First-principles data

PET-MAD run on GdCu(100) surface (Pm3̄m) finished: transition-state energy for splitting NH3 by a learned potential, which relaxed the structures = -0.46 eV, adsorption energy of whole NH3 by a learned potential, which relaxed the structures = -0.79 eV, energy of NH3's fragments side by side by a learned potential, which relaxed the structures = -1.92 eV